r²SCAN + Landauer transport run on fluorine at a Σ3 (112)[1-10] symmetrical tilt grain boundary in face-centered cubic iridium, substitutional (Ir replaced), solute loading 2.76 atoms per nm² (remark: this method missed its lab check on pure metals' clean boundaries; may not be converged) finished: impurity-induced excess boundary resistance (resistance × area) = 0.137 fΩ m², area-normalized resistance = 0.712 fΩ m², 1 − T̄ (T̄ = mean electron transmission probability) = 58.7 %, Landauer–Büttiker conductance per unit area = 0.8247 ×10¹⁵ S/m²
LAK + Landauer transport run on O-decorated Σ9 (114)[1-10] symmetric tilt grain boundary in fcc Rh, interstitial solute, areal density 0.82 nm⁻² (remark: the same calculation in r2SCAN missed its lab check on pure metals' clean boundaries; may not be converged) finished: impurity-induced excess boundary resistance (resistance × area) = 0.058 fΩ m², area-normalized resistance = 0.457 fΩ m², 1 − T̄ (T̄ = mean electron transmission probability) = 52.3 %, Landauer–Büttiker conductance per unit area = 1.142 ×10¹⁵ S/m²
LAK + Landauer transport run on fluorine at a Σ3 (112)[1-10] symmetrical tilt grain boundary in face-centered cubic aluminum, substitutional (Al replaced), solute loading 2.56 atoms per nm² (remark: the same calculation in r2SCAN missed its lab check on pure metals' clean boundaries; may not be converged) finished: impurity-induced excess boundary resistance (resistance × area) = 0.168 fΩ m², area-normalized resistance = 0.518 fΩ m², 1 − T̄ (T̄ = mean electron transmission probability) = 41.8 %, Landauer–Büttiker conductance per unit area = 0.8071 ×10¹⁵ S/m²
PBEsol + Landauer transport run on Cu-substituted Σ5 (210)[001] STGB (Al site) of CsCl-type NiAl, boundary loaded with 2.73 solute atoms per nm² (remark: the same calculation in r2SCAN missed its lab check on pure metals' clean boundaries; may not be converged) finished: impurity-induced excess boundary resistance (resistance × area) = 0.108 fΩ m², area-normalized resistance = 0.891 fΩ m², 1 − T̄ (T̄ = mean electron transmission probability) = 47.7 %, Landauer–Büttiker conductance per unit area = 0.5351 ×10¹⁵ S/m²